Calculated properties

orthorhombic silicon disulfide (Ibam), +3.6% uniaxial deformation along [100] | PBE+D3(BJ) | longest distance from S to its first shell of neighbours: 2.142 Å | mean transverse strain: -1.371 %